DFT results

[r2SCAN+rVV10] KCo2As2 [I4/mmm]: unscreened plasma frequency along a = 3.75 eV, ω_p,b = 3.75 eV, plasma frequency ω_p along c = 1.53 eV, maximum plasma frequency over all directions = 3.75 eV
[r2SCAN+rVV10] PdAgTl [P63/mmc]: unscreened plasma frequency along a = 7.58 eV, ω_p,b = 7.58 eV, plasma frequency ω_p along c = 7.12 eV, maximum plasma frequency over all directions = 7.58 eV